Formula; Space group; System; Functional; Remark; Result
ordered Hf0.5Zr0.5O2; Pc; Sr–H defect pair (Sr_{Hf}–H_{i}), polar orthorhombic polymorph, Hf/Zr ordered in alternate (001) layers, net charge -3, local symmetry C1; HSE06 at r2SCAN's lattice; -; H–Zr bond length at the defect 2.015 Å
monoclinic ZrO2; P21/c; vacancy–H defect pair (V_{O}–H_{i}), net charge -1, oxygen site of coordination number 4, defect symmetry C1; DFT (r2SCAN); the structure may be metastable in r2SCAN; "shortest defect bond length d_H-Zr from a single-k-point calculation in the 72-site supercell 1.990 Å; net spin magnetic moment 0 μB"